Calculated properties

r2SCAN+rVV10 run on α-cristobalite SiO2(101) with 4.9 single silanols per nm², reaction O-SiHMe(OEt)* + H2O → O-SiHMe(OH)* + EtOH (co-reactant's ligand exchange; following O-H* + SiHMe(OEt)2 → O-SiHMe(OEt)* + EtOH; the grafted Si is bonded to one O of the surface), 1.63 nm² cell finished: length of the new Si-O bond in the product = 1.65 Å, length of the new H-O bond in the product = 0.98 Å
r2SCAN+rVV10 run on Si(110), with one H on each top Si atom, etch step (*Si)(*SiH)Si(OH)2 + H2O(g) + H2O(g) → (*Si)Si(OH)3 + *SiH2 + H2O(g) (H2O breaking the Si-Si chain bond, with a second H2O as the proton's relay; once the site has reacted with 1 H2O), 1.25 nm² cell finished: length of the new Si-O bond in the product = 1.65 Å, length of the new Si-H bond in the product = 1.48 Å